Crystal & Symmetry & Method & Mean Bader charge (Ir) [e] & Mean Bader charge (Zn) [e] \\
\hline
IrZn₁₃ & C2/m & r²SCAN & -1.30 & 0.10 \\